compound, space group, case, method, remark, result
barite-type lead sulfate, -, "face: (1 0 1), atoms: as cut", a search for surface states (r2SCAN), -, theoretical energy range of the band gap covered by surface states 2.07 eV; theoretical extension of filled surface states into the gap from the valence band edge 0.32 eV; theoretical in-gap extent of unoccupied surface states below the bulk CBM 1.75 eV
α-silver antimony sulfide, No. 15, "face: (1 0 1), atoms: as cut", a search for surface states (r2SCAN+rVV10), -, theoretical energy range of the band gap covered by surface states 0.04 eV; theoretical extension of filled surface states into the gap from the valence band edge 0.00 eV; theoretical in-gap extent of unoccupied surface states below the bulk CBM 0.04 eV
Ti3SnO8, No. 71, face: (0 0 1), a search for surface states (r2SCAN), -, theoretical energy range of the band gap covered by surface states 0.13 eV; theoretical extension of filled surface states into the gap from the valence band edge 0.00 eV; theoretical in-gap extent of unoccupied surface states below the bulk CBM 0.13 eV
delafossite-type CuNbN2, -, "face: (0 1 2), atoms: as cut", a search for surface states (r2SCAN), -, theoretical energy range of the band gap covered by surface states 0.17 eV; theoretical extension of filled surface states into the gap from the valence band edge 0.17 eV; theoretical in-gap extent of unoccupied surface states below the bulk CBM 0.00 eV
NdLuO3, No. 62, "face: (1 2 1), atoms: as cut", a search for surface states (r2SCAN), 4f levels left out, theoretical energy range of the band gap covered by surface states 2.88 eV; theoretical extension of filled surface states into the gap from the valence band edge 1.64 eV; theoretical in-gap extent of unoccupied surface states below the bulk CBM 1.24 eV
ZnAl2GeN4, No. 31, -, a search for surface states (r2SCAN), may differ on a face or cut of like energy, theoretical energy range of the band gap covered by surface states 1.86 eV; theoretical extension of filled surface states into the gap from the valence band edge 0.94 eV; theoretical in-gap extent of unoccupied surface states below the bulk CBM 0.92 eV
marcasite-type RuP2, Pnnm, -, a search for surface states (r2SCAN), may differ on a face or cut of like energy, theoretical energy range of the band gap covered by surface states 0.62 eV
ZnSn(BO3)2, No. 148, face: (1 0 4), a search for surface states (r2SCAN), -, theoretical energy range of the band gap covered by surface states 1.12 eV; theoretical extension of filled surface states into the gap from the valence band edge 0.80 eV; theoretical in-gap extent of unoccupied surface states below the bulk CBM 0.32 eV
orthorhombic beryllium silicon nitride, -, face: (1 0 0), a search for surface states (r2SCAN), -, theoretical energy range of the band gap covered by surface states 2.97 eV; theoretical extension of filled surface states into the gap from the valence band edge 0.95 eV; theoretical in-gap extent of unoccupied surface states below the bulk CBM 2.02 eV
Sr2AuSb, Fm-3m, face: (1 1 0), a search for surface states (r2SCAN), -, theoretical energy range of the band gap covered by surface states 0.16 eV; theoretical extension of filled surface states into the gap from the valence band edge 0.03 eV; theoretical in-gap extent of unoccupied surface states below the bulk CBM 0.13 eV
NdP3O9 (neodymium metaphosphate), No. 20, face: (1 1 0), a search for surface states (r2SCAN), 4f levels left out, theoretical energy range of the band gap covered by surface states 1.03 eV; theoretical extension of filled surface states into the gap from the valence band edge 0.56 eV; theoretical in-gap extent of unoccupied surface states below the bulk CBM 0.48 eV
Cd3BeS4, No. 31, -, a search for surface states (r2SCAN+rVV10), may differ on a face or cut of like energy, theoretical energy range of the band gap covered by surface states 0.00 eV; theoretical extension of filled surface states into the gap from the valence band edge 0.00 eV; theoretical in-gap extent of unoccupied surface states below the bulk CBM 0.00 eV
InOF (indium oxyfluoride), No. 31, -, a search for surface states (r2SCAN), -, theoretical energy range of the band gap covered by surface states 0.01 eV; theoretical extension of filled surface states into the gap from the valence band edge 0.01 eV; theoretical in-gap extent of unoccupied surface states below the bulk CBM 0.00 eV
rhombohedral aluminum carbide, -, face: (1 1 0), a search for surface states (r2SCAN), -, theoretical energy range of the band gap covered by surface states 0.45 eV; theoretical extension of filled surface states into the gap from the valence band edge 0.00 eV; theoretical in-gap extent of unoccupied surface states below the bulk CBM 0.45 eV
MnV2O5, Cmcm, -, a search for surface states (r2SCAN+rVV10), may differ on a face or cut of like energy, theoretical energy range of the band gap covered by surface states 0.00 eV; theoretical extension of filled surface states into the gap from the valence band edge 0.00 eV; theoretical in-gap extent of unoccupied surface states below the bulk CBM 0.00 eV
AlSnO(BO3), No. 62, face: (1 0 1), a search for surface states (r2SCAN), may differ on a face or cut of like energy, theoretical energy range of the band gap covered by surface states 0.60 eV; theoretical extension of filled surface states into the gap from the valence band edge 0.02 eV; theoretical in-gap extent of unoccupied surface states below the bulk CBM 0.57 eV
MgGa2GeN4, No. 31, -, a search for surface states (r2SCAN), -, theoretical energy range of the band gap covered by surface states 0.30 eV; theoretical extension of filled surface states into the gap from the valence band edge 0.15 eV; theoretical in-gap extent of unoccupied surface states below the bulk CBM 0.15 eV
Ti3GeO8, Immm, -, a search for surface states (r2SCAN), may differ on a face or cut of like energy, theoretical energy range of the band gap covered by surface states 0.16 eV; theoretical extension of filled surface states into the gap from the valence band edge 0.00 eV; theoretical in-gap extent of unoccupied surface states below the bulk CBM 0.16 eV